We ran r2SCAN on HSE06 geometries on the indium–fluorine complex (InHf–FO) in m-hafnium oxide (charge -1, spin 1/2, on the O site with 3 Hf at a mean 2.08 Å, about C1 symmetry, nucleus: O with 3 Hf at 2.11 to 2.20 Å and 1 In at 2.29 Å, 2.29 Å from the atom with the most spin) (remark: this charge is never the stable one) and found that its CQ(¹⁷O) is 0.64 MHz and its site spin magnetisation (Voronoi-cell integration) is 0.033 electrons.